Simulation summary

trigonal ZrHf<sub>2</sub>S<sub>5</sub>Te [P3m1] / vdW-DF / calculated energy band gap: 0.00 eV
monoclinic lanthanum pyrosilicate [P2<sub>1</sub>/m] / r²SCAN+D3(BJ) / enthalpy of formation: -3.50 eV/atom